Compound, Symmetry, System, Functional, Remark, Result
reaction HfHCp(NH)* → HfH(NH)* + (Cp)* on Hf/N-terminated HfN(100), -, -, harmonic transition-state theory on rev-vdW-DF2, this method missed its lab check on barriers; the saddle has no imaginary mode on a rigid slab; a much lower path may exist; DFT didn't follow the whole path, "log10 of the forward rate constant in s⁻¹ (200 °C) -4.4; log10 of the forward rate constant in s⁻¹ (300 °C) -1.4; log10 of the forward rate constant in s⁻¹ (400 °C) 0.8; log10 of the backward rate constant in s⁻¹ (300 °C, per site at unit coverages) 6.3"
bare AlN(10-10), -, "ordered monolayer of the alcohol C4H10O (R-OH → RO* + H*, R = butyl, H* on a surface anion), 3.24 molecules per nm², 1 per cell", rev-vdW-DF2, -, number of gauche bonds in the tails 0 per cell; mean number of bonds to the surface 1 per molecule; bond length from the molecule's O to the surface's Al 1.75 Å
amorphous oxide of In and Zn in the atomic ratio 2:1, -, "In atom (bonded to 5 O at 2.07 to 2.34 Å), quenched sample no. 6, free of defects", LAK on r2SCAN geometries, "such values missed their lab check, which had only other elements; a learned potential made the glass", quadrupole coupling C_Q of ¹¹⁵In 165 MHz
vacant Mo site on the Mo–Si-terminated (110) surface of the C11b phase of MoSi2, -, ideal truncation of the bulk crystal, r2SCAN, not checked against measurements; uses lower magnetic states in which it wasn't relaxed; this ideal face wouldn't be stable in equilibrium; may not be converged with the cell's size, "effective formation energy (against the bulk, stoichiometric crystal at 300 °C) -0.01 eV"
the gas-phase dissociative electron attachment e⁻ + Mg(tBu)2 → Mg(tBu) + tBu⁻, -, -, r2SCAN-D4//ωB97X-D3(BJ), not checked against measurements, thermochemical threshold energy at 0 K 1.80 eV
Mo, #229, "decohesion at a (100) layer of interstitial helium atoms, helium sheet concentration 2.52/nm², equivalent to 1 in every 4 primitive planar cells, neutral supercell, split at an interlayer distance of 1.58 Å", PBEsol on rescaled r2SCAN geometries, not checked against measurements; may be of another magnetic state, "change in the relaxed work of separation per He atom (its segregation energy from the crystal to the new surface, negative if it embrittles) -5.18 eV; relative change in the relaxed work of separation (from the pure crystal's) -29.9 %; relaxed work of separation (both faces together) 4.96 J/m²"
surface-hydroxylated m-ZrO2(-111) (4.5 OH_br/nm²), -, "C atom (bonded to H, N and 2 C; C-N 1.48 Å, C-C 1.53 to 1.54 Å) of intact adsorbed SiH3(NiPr2), adsorbed at a surface density of 0.75 × 10¹⁴ per cm²", PBEsol ΔSCF on r2SCAN+rVV10 geometries, "its lab check passed, but had no case like this; a bond of the surface opens", "core-level C 1s binding energy (from the vacuum level of the adsorbate-free surface, calibrated to one measured line) 289.98 eV"
clean W(110) + 3.5 O/nm², -, "recoil ejection of WO from the surface, kick along the outward normal to the group WO as a whole with ligands that it shared with its neighbours, which has 10 W-W and 2 O-W bonds to the surface and whose W lies 1.15 Å below the highest atom, 0.85 nm² cell at 0 K", RPBE on r2SCAN geometries, the same calculation in r2SCAN missed its lab check on differences between elements' cohesive energies, frozen-atom removal energy (to take neutral WO far away with every atom frozen) 11.56 eV
non-crystalline In–Ga–Zn oxide with [In]:[Ga]:[Zn] = 10:1:1, -, "O atom (neighbours In at 2.06 Å (which has 5 O), In at 2.10 Å (5 O), In at 2.17 Å (5 O); 2.54 Å from the defect) at an O vacancy (charge 0; the missing O was bonded to 3 In and 1 Ga; nearest metals Ga at 1.5 Å, In at 2.2 Å, In at 2.2 Å, In at 2.8 Å and In at 3.6 Å)", LAK ΔSCF on r2SCAN geometries, not checked against measurements; a learned potential made the glass; the structure isn't a minimum in HSE06; includes a lasting rearrangement of the glass, core-level O 1s binding-energy shift (relative to its element's mean in the defect-free film) -0.07 eV
CHCHCCO(ads) on Ir(100), -, -, RPBE//rev-vdW-DF2, the same calculation in rev-vdW-DF2 missed its lab check, "formation energy (against CH4(g), H2O(g) and H2(g)) 5.29 eV"
HfO2, #29, "Sr_{Hf}-V_{O} complex, charge +1, spin 1/2, on the O site with 3 Hf at a mean 2.10 Å, about C1 symmetry, nucleus: Hf with 7 O at 2.07 to 2.23 Å, 2.07 Å from the atom with the most spin", PBEsol on HSE06 geometries, this charge is never the stable one; the electron may be partly the host's own; the isotropic part lacks core polarization, isotropic ¹⁷⁷Hf hyperfine coupling a -10.3 MHz; axial ¹⁷⁷Hf hyperfine coupling b (A∥ = a + 2b) -0.52 MHz
LaAlO3 glass, -, "reaction Al-O + H2 → Al-H + H-O of one molecule with one Al-O bond, scission of one typical 1.78 Å bond, first shell of attacked Al: 4 O, of departing O: 2 Al + 1 La, O-centered angles involving this bond 114° and 122°", r2SCAN+rVV10, not checked against measurements; a learned potential made the glass; the search is unsure in glasses with a metal, energy of the molecule beside the bond before it reacts (relative to the free gas and the empty glass) 0.12 eV
gas-phase abstraction Ru(Me-amd)2(CO)2 + CH3 → Ru(CH3NC(CH3)NCH2)(Me-amd)(CO)2 + CH4, -, "Me-amd: N,N'-dimethylacetamidinate", transition-state theory with Eckart tunneling on ωB97M-V//ωB97X-D3(BJ), not checked against measurements, "log10 of the rate constant in cm³ molecule⁻¹ s⁻¹ (100 °C, high-pressure limit) -17.5; log10 of the rate constant in cm³ molecule⁻¹ s⁻¹ (200 °C, high-pressure limit) -16.7; log10 of the rate constant in cm³ molecule⁻¹ s⁻¹ (300 °C, high-pressure limit) -16.1; log10 of the rate constant in cm³ molecule⁻¹ s⁻¹ (400 °C, high-pressure limit) -15.6"
clean wurtzite ZnO(10-10), -, "C atom (in C9H17N2Zr; bonded to 3 H and N; one of 4 alike) of the adsorbed product of the step ZrCp(NMe2)3 → Zr(C5H5)(NMe2)2* + NMe2*, adsorbed at a surface density of 0.75 × 10¹⁴ per cm²", PBEsol ΔSCF on r2SCAN+rVV10 geometries, not checked against measurements; the product may have lower forms, core-level C 1s binding-energy shift (relative to C bonded to 3 H and N in gaseous ZrCp(NMe2)3) -0.15 eV
diffusion of the pair of substitutional Mg and a vacancy on Ti sites along the (011) twin boundary in C54 TiSi2, -, conventional cell with a the shortest and c the longest edge, RPBE, not checked against measurements, "migration barrier (along [100]) 3.82 eV; migration barrier (along [01-1]) 2.74 eV; migration barrier in the easiest direction minus the bulk's -0.99 eV; migration barrier in the easiest direction minus the bulk's, plus the segregation energy -2.08 eV"
Nb2O5 glass, -, "one Kr atom, lowest-energy site in one cell, centered 2.71 Å from the nearest atom of the pristine glass, shortest contact Kr–O 2.90 Å", r2SCAN+rVV10, not checked against measurements; a learned potential made the glass, "solution energy (from the free gas, negative if bound) 0.30 eV; zero-point correction to the solution energy 0.02 eV"
amorphous Ga-Zn oxide (Ga:Zn = 1:2), -, "H atom (neighbours Ga at 1.68 Å (which has 4 O), Zn at 1.93 Å (3 O); nearest O at 2.60 and 2.66 Å) at an O vacancy holding one H (charge 0; as H on metal; the missing O was bonded to 1 Ga and 3 Zn; nearest metals Ga at 2.0 Å, Zn at 2.0 Å, Zn at 2.5 Å, Zn at 2.5 Å and Zn at 2.8 Å)", HSE06 on r2SCAN geometries, a learned potential made the glass; this form is never the stable one in HSE06, net s spin on the atom (in its PAW sphere) 0.010 electrons
a-InGaZnO4 model prepared by cooling at 3 K/ps, -, "O atom (bonded to 3 In and 1 Zn at 1.96 to 2.50 Å), quenched sample no. 6, free of defects", LAK on r2SCAN geometries, such values missed their lab check; a learned potential made the glass, quadrupole coupling C_Q of ¹⁷O -2.41 MHz
nitrogen vacancy near the HfO2/GaN(0001) interface, -, "1.5 Å into the GaN from interface 1 (Ga-face (0001) GaN against HfO2), site bonded to 4 Ga", HSE06, one site in one model; one charge is only metastable; not converged with the cell's size; this method missed its lab check; includes rebonding, vertical level above valence band of GaN (charge -2 to -1) 2.86 eV; relaxation energy after the vertical transition (charge -2 to -1) 0.96 eV; mass-weighted displacement ΔQ between the charge states (-1/-2) 19.0 amu^½ Å
clean Ru(0001), -, "band of the in-plane vibration of H bonded to three Ru (2 modes per cell) at the reacting site after the step Pt(MeCp)Me3 → C9H15Pt* + H* (Pt(MeCp)Me3 dissociates at a C-H bond of the ring's methyl), A_cell = 1.0 nm²", rev-vdW-DF2, not checked against measurements; the product may have lower forms, "infrared intensity (per cell, field normal to the surface) 3.9 km/mol"
wurtzite Zn0.67Mg0.33O(0001) capacitor with short-circuited W(110) electrodes, -, "8 cation planes thick, ordered alloy with zigzag chains of the rarer cation, bcc W strained to fit the film, single domain, at the interface that the polarization points away from", r2SCAN+rVV10, not checked against measurements; the electrode is strained by up to 5.7%; an interface reacted, areal density of contacts from the film's O to the electrode's W 22.0 per nm²; shortest length of contacts from the film's O to the electrode's W 2.05 Å; mean length of contacts from the film's O to the electrode's W 2.19 Å; areal density of contacts from the film's Zn to the electrode's W 20.8 per nm²; shortest length of contacts from the film's Zn to the electrode's W 2.66 Å; mean length of contacts from the film's Zn to the electrode's W 3.05 Å
cubic perovskite SrTiO3, -, point defect Ir_{Ti}, r2SCAN with HSE06 band edges, a further charge may be stable, highest stable charge 3 e; lowest stable charge -1 e
LaF3(0001), -, "ligand transfer F* + AlCl(CH3)2 → Cl* + AlF(CH3)2, which hands Cl to a top La atom (originally bonded to 9 F; already with 1 Cl in place of as many F), A = 1.33 nm² per surface cell", rev-vdW-DF2//r2SCAN+rVV10, not checked against measurements, energy of the most strongly bound state found (relative to the separated reactants) -1.96 eV
perovskite SrTiO3/SrHfO3 (001) superlattice, -, "2 and 2 cation planes in turn, stress-free, space group Pmc21, pseudocubic axes a ≤ b, single domain at 0 K and fixed strain", PBEsol, "the same calculation in r2SCAN+rVV10 missed its lab check; the cell is polar, so this may be a frozen ferroelectric's response; omits the quantum motion that keeps real SrTiO3 non-polar", lowest principal static permittivity 31.2; middle principal static permittivity 38.2; highest principal static permittivity 47.5
zinc-blende GaAs, F-43m, "As on Ga's site next to a vacancy of Ga, charge 0, spin 1/2, about C1 symmetry, nucleus: As with 4 Ga at 2.45 to 2.48 Å, 4.05 Å from the atom with the most spin", PBEsol on HSE06 geometries, probably depends on the cell's size, quadrupole coupling eQVzz/h of ⁷⁵As 9.37 MHz; net spin on the atom (in its Voronoi cell) 0.044 electrons
bare Al(111), -, "band of the antisymmetric C-H stretch of CH3 bonded to N (2 modes per cell) at the reacting site after the step SiMe3(NMe2) → SiMe3* + NMe2*, 1.1 nm² cell", r2SCAN+rVV10, the product may have lower forms, mean length of the stretching bonds 1.096 Å; Cartesian force constant between the bond's two atoms (along the bond) 28.4 eV/Å²
non-crystalline In–Ga–Zn oxide with [In]:[Ga]:[Zn] = 3:2:1, -, "O atom (neighbours Ga at 1.83 Å (which has 4 O), Zn at 2.07 Å (5 O), In at 2.20 Å (6 O), Ga at 2.32 Å (5 O); 2.97 Å from the defect) at interstitial H (charge -1; as H on metal; nearest metals Ga at 1.6 Å, Ga at 2.9 Å, In at 3.0 Å, Zn at 3.5 Å and Ga at 3.5 Å)", r2SCAN ΔSCF, "not checked against measurements; a learned potential made the glass; usually not the lowest form at this charge; without the cell's charged background, about 0.2 eV higher per unit of positive charge", core-level O 1s binding-energy shift (relative to its element's mean in the defect-free film) -0.16 eV
bare In0.5Ga0.5As(110) surface, -, "S atom (bonded to H and C, and to Ga of the surface) of intact adsorbed EtSH, adsorbed at a surface density of 0.69 × 10¹⁴ per cm²", HSE06 ΔSCF on r2SCAN+rVV10 geometries, "its lab check passed, but had no case like this; the alloy is an ordered stand-in", "core-level S 2p3/2 binding energy (from the vacuum level of the adsorbate-free surface, calibrated to one measured line) 168.52 eV"
the gas-phase oxidative addition Mo(EtCp)2 + SiH4 → MoH(EtCp)2(SiH3), -, -, ωB97X-D3(BJ), -, "transition-state entropy at 298 K and 1 bar (relative to the separated reactants, triplet path) -159.8 J/(mol K); zero-point contribution to the transition-state enthalpy (relative to the separated reactants, triplet path) 7.0 kJ/mol"
"InMe3 adsorbed on GaN(0001), with H on three in four of the top Ga atoms", -, "molecular adsorbate, areal density 0.95 nm⁻²", r2SCAN+rVV10, "the slab has an unscreened polarization field; at best metastable, as a reacted form is lower in r2SCAN+rVV10; a bond of the surface opens", net Bader charge on the adsorbate 0.18 e; vacuum level shift on adsorption -1.40 eV
4H-SiC, P63mc, "B on Si's site next to Mg on Si's site, 4H polytype, charge -1, C1 symmetry, local vibrational mode: the 3rd highest of 3, mostly of atoms other than the defect's B, in a phonon gap", r2SCAN, the ground state's spin is unsure, share of the mode's kinetic energy (on a C 1.67 Å from the defect's B) 0.32; share of the mode's kinetic energy (on a C 1.78 Å from the defect's B) 0.14; share of the mode's kinetic energy (on a nearby C) 0.10; share of the mode's kinetic energy (on the defect's B) 0.07; share of the mode's kinetic energy (on a C 1.76 Å from the defect's B) 0.04; share of the mode's kinetic energy (on a nearby Mg) 0.02
diffusion of the pair of substitutional Mn and a vacancy on Al sites along the Σ3 (112)[1-10] symmetric tilt grain boundary in L12 Al3Sc, -, -, PBEsol, not checked against measurements, "migration barrier (along [1-10]) 1.58 eV; migration barrier (along [11-1]) 1.37 eV; migration barrier in the easiest direction minus the bulk's 0.17 eV; migration barrier in the easiest direction minus the bulk's, plus the segregation energy -0.36 eV"